r2SCAN+SOC predicts that a (110)-oriented surface of δ-PtBi₂ (8.6 Å film) (remark: doubtful: it includes the strain energy of another functional's geometry) has a surface energy per unit area of 0.71 J/m2.

PBEsol gives a (010)-oriented surface of VMo₄ (space group No. 12) (6.6 Å film) a surface energy per unit area of 3.26 J/m2.

r2SCAN+SOC gives a (112̄0)-oriented surface of W₂Al (space group No. 164) (11.1 Å film) a surface energy per unit area of 2.66 J/m2.

HSE12s predicts that a (112̄0)-oriented surface of Mg₂Pd₄AuBi (space group No. 166) (4.5 Å film) (remark: doubtful: it includes the strain energy of another functional's geometry) has a surface energy per unit area of 0.93 J/m2.

TM predicts that a (010)-oriented surface of Sc₂Ga₃AlN₆ (space group No. 65) (12.8 Å film) (remark: doubtful: it includes the strain energy of another functional's geometry) has a surface energy per unit area of 1.02 J/m2.

optB88-vdW gives a (100)-oriented surface of matlockite-type YOCl (3.9 Å film) (remark: doubtful: it includes the strain energy of another functional's geometry) a surface energy per unit area of 0.60 J/m2.

SCAN+rVV10 gives a (101̄0)-oriented surface of KSrSb (space group No. 194) (10.0 Å film) (remark: doubtful: it includes the strain energy of another functional's geometry) a surface energy per unit area of 0.98 J/m2.

vdW-DF2 gives a (100)-oriented surface of LaAgOSe (space group No. 129) (6.1 Å film) a surface energy per unit area of 0.84 J/m2.

PBEsol predicts that a (110)-oriented surface of MoPtPdNi (space group No. 99) (5.7 Å film) has a surface energy per unit area of 2.54 J/m2.

PBEsol predicts that a (100)-oriented surface of LiLaSn₂ (space group No. 63) (11.3 Å film) has a surface energy per unit area of 0.87 J/m2.

r²SCAN predicts that a (010)-oriented surface of PbSn₅Se₆ (space group No. 12) (19.0 Å film) has a surface energy per unit area of 0.30 J/m2.

GAM gives a (010)-oriented surface of ScAgSnS₃ (space group No. 63) (13.7 Å film) (remark: doubtful: it includes the strain energy of another functional's geometry) a surface energy per unit area of 0.12 J/m2.

HSE06 gives the (100) surface of MoNiSi (space group Pnma) (8.9 Å film) (remark: doubtful: it includes the strain energy of another functional's geometry) a surface energy per unit area of 3.06 J/m2.

PBEsol gives a (100)-oriented surface of Ta₂Mo (space group No. 12) (4.0 Å film) a surface energy per unit area of 3.20 J/m2.

PBEsol gives the (110) surface of CrIrGa2 (space group Fm-3m) (10.7 Å film) a surface energy per unit area of 1.37 J/m2.

PBEsol+SOC gives a (100)-oriented surface of Ta₄Co₅ (space group No. 139) (4.0 Å film) a surface energy per unit area of 3.23 J/m2.

HSE06 predicts that a (110)-oriented surface of LaScGa₂ (space group No. 225) (7.5 Å film) (remark: doubtful: it includes the strain energy of another functional's geometry) has a surface energy per unit area of 1.07 J/m2.

HISS gives a (001)-oriented surface of Nb₆Mo₅Ru (space group No. 71) (20.3 Å film) (remark: doubtful: it includes the strain energy of another functional's geometry) a surface energy per unit area of 3.20 J/m2.

LDA gives a (112̄0)-oriented surface of ordered Cs₀.₅Na₂.₅Bi (space group No. 156) (8.2 Å film) (remark: doubtful: it includes the strain energy of another functional's geometry) a surface energy per unit area of 0.41 J/m2.

PBEsol predicts that a (001)-oriented surface of SrMgGe₃ (space group No. 63) (6.1 Å film) has a surface energy per unit area of 0.76 J/m2.

r²SCAN predicts that a (010)-oriented surface of ordered Mg₀.₅Zn₀.₅S (space group No. 26) (6.8 Å film) has a surface energy per unit area of 0.61 J/m2.

HSE06 predicts that a (110)-oriented surface of NiTeO₄ (space group No. 74) (8.5 Å film) (remark: not the ground state) has a surface energy per unit area of 1.19 J/m2.

PBEsol gives a (101)-oriented surface of Nb₃Pd₂ (space group No. 139) (11.0 Å film) a surface energy per unit area of 2.56 J/m2.

r²SCAN gives a (100)-oriented surface of ordered Cs₀.₂Rb₀.₈F (space group No. 12) (5.8 Å film) a surface energy per unit area of 0.52 J/m2.